Simulation summary

atomic P adlayer on Ir(111), 1.03 nm² cell
functional: RPBE//rev-vdW-DF2
remark: the surface itself rearranges; at best metastable in rev-vdW-DF2
average formation energy per adsorbate at a coverage of 16.5 nm⁻², relative to gas-phase PH3 and H2: -0.43 eV